DFT results

We ran r2SCAN with semicore states on a Zn atom (bonded to 3 O at 1.85 to 1.91 Å) in amorphous oxide of In and Zn in the atomic ratio 1:3 (defect-free, quenched sample 6) (remark: such values missed their lab check; a learned potential made the glass) and found that its quadrupole coupling C_Q of ⁶⁷Zn is 56.6 MHz.

We ran r2SCAN on a Zn atom (bonded to 4 O; to 5 O without the defect; 2.42 Å from the defect) at an O vacancy (charge +2; the missing O was bonded to 1 Ga and 3 Zn; nearest metals Ga at 2.1 Å, Zn at 2.3 Å, Zn at 2.4 Å, Zn at 2.5 Å and Zn at 3.2 Å) in amorphous oxide of Ga and Zn in the atomic ratio 1:2 (remark: such values missed their lab check; a learned potential made the glass; the sign means little, as η is near 1) and found that its quadrupole coupling C_Q of ⁶⁷Zn is -23.7 MHz and its field-gradient asymmetry η is 1.

We ran LAK on r2SCAN geometries on a Zn atom (bonded to 4 O at 1.96 to 2.01 Å) (the higher in coupling of 2 such) in amorphous oxide of In and Zn in the atomic ratio 1:2 (defect-free, quenched sample 6) (remark: such values missed their lab check; a learned potential made the glass) and found that its quadrupole coupling C_Q of ⁶⁷Zn is 33.6 MHz.

We ran r2SCAN on a Zn atom (bonded to 4 O; 3.57 Å from the defect) at an O vacancy holding one H (charge +1; as H on metal; the missing O was bonded to 1 In, 1 Ga and 2 Zn; nearest metals Zn at 1.8 Å, Zn at 1.9 Å, In at 2.2 Å, Ga at 2.3 Å and Zn at 3.4 Å) in amorphous InGaZnO_x (In/Ga/Zn molar ratio 2/1/3) (remark: such values missed their lab check; a learned potential made the glass) and found that its quadrupole coupling C_Q of ⁶⁷Zn is -20.0 MHz and its field-gradient asymmetry η is 0.69.